DFT results

CdSiP2 chalcopyrite by DFT-r2SCAN -> change of the mean refractive index with pressure -4.07 10⁻³ per GPa, largest stress-optic coefficient 38.06 per TPa, largest acousto-optic figure of merit for longitudinal sound 18.15 10⁻¹⁵ s³/kg, largest Brillouin figure n⁷p²/ρv 144.7 10⁻⁹ m² s/kg
SrNi2F6 (space group P-31m) by r2SCAN+U -> bulk modulus 79 GPa
Ta7Nb11Te24 (space group Pm, no. 6) by DFT-r2SCAN -> root-mean-square Fermi velocity 2.52 10⁵ m/s, plasma frequency along a 0.47 eV, plasma frequency along b 2.94 eV, plasma frequency along c 0.45 eV, ratio of the highest to the middle plasma frequency in r2SCAN 6.2
HgAsP (space group R3m, no. 160), (11-20) slab by r2SCAN+rVV10 (remark: perhaps lowered by a distortion) -> surface energy 0.67 J/m2